DFT results

Q: What does r2SCAN+rVV10 give for (2,4-dimethylpentadienyl)(ethylcyclopentadienyl)ruthenium adsorbed on a full inhibitor layer of 3-hexyne (bound by hexyne → C6H9* + ½ H2; 2.8 per nm²), less one molecule per cell, on bare TiN(100) (1.78 nm² cell) (remark: its electronic state is in doubt)?
A: The shortest H–Ti distance between the molecule and the surface (H in the molecule, Ti in the surface) is 2.65 Å, the precursor Ru height above the top non-hydrogen atom of the undisturbed layer is 0.4 Å and the adsorbate net charge from Bader analysis is -0.02 e.